Substitutional Cu on the Ga site in orthorhombic Mg$_2$Zn$_3$Ga$_4$ [No. 69] (1 in 16) was studied in hybrid DFT (HSE06), where its substitution energy equals -0.16 eV.
Within DFT (r2SCAN), a neutral B vacancy defect in hexagonal ScRh$_3$B$_2$ [No. 191] (36-atom cell) is found to have a density of states within about 0.4 eV of the Fermi level of 0.391 states/eV per atom.
Substitutional C on the N site (site 2 of 4) in monoclinic Sc$_5$Al$_3$N$_8$ [No. 10] (1 in 16) was studied in hybrid DFT (HSE06), where its theoretical widest gap near the Fermi level equals 0.876 eV and its theoretical gap between filled and empty levels equals 0.000 eV.
Within hybrid DFT (HSE06), substitutional Cl on the O site (site 1 of 2) in paramelaconite (Cu$_4$O$_3$) (1 in 12) (remark: doubtful: the average over energy may be far from the value at the Fermi level itself, and can even change the other way) is found to have a density of states within about 0.4 eV of the Fermi level of 0.107 states/eV per atom and a spin polarisation near the Fermi level of -100 %.
A neutral Hf antisite on the Sc site (site 2 of 4) in monoclinic MgSc$_6$HfO$_{12}$ [No. 5] (40-atom cell) was studied in DFT (LDA), where its net spin moment of the cell equals 0.995 μB and its largest spin moment on one atom equals 0.339 μB.
tetragonal Ca$_2$ZrPt$_3$Ge$_4$ [No. 115] was studied in DFT (r2SCAN), where its density of states within about 0.4 eV of the Fermi level equals 0.418 states/eV per atom.
The (11-20) surface plane of trigonal BaZn$_2$Sb$_2$ [No. 164] (4.5 Å film) was studied in DFT-PBEsol, where its surface energy equals 0.42 J/m².
Neutral interstitial Ar in trigonal AgTlSnF$_6$ [No. 149] (27-atom cell, from the pure elements) was studied in PET-OMat-S (machine-learned potential), where its defect formation energy equals 0.55 eV.
Within BLYP, tetragonal Rb$_2$PdH$_4$ [No. 136] is found to have a theoretical band gap of 3.18 eV.
HgCd2 [I4/mmm] was studied in DFT (r2SCAN), where its lattice constant a equals 3.978 Å, its lattice constant c equals 8.669 Å, its density equals 10.30 g/cm³, its mean distance to the nearest neighbour equals 2.886 Å and its shortest distance between two atoms equals 2.881 Å. Experimentally, it has a = 3.965, c = 8.607 Å (MoSi2 type).
A free-standing 2D crystal of monoclinic MoO$_2$Cl$_2$ [No. 9] (2 layers) was studied in hybrid DFT (HSE06), where its theoretical smallest direct gap equals 3.279 eV.
A film, in (110) orientation, of Y$_2$CuGa (about 7 Å thick) was studied in hybrid DFT (HSE06), where its theoretical band gap equals 0.00 eV.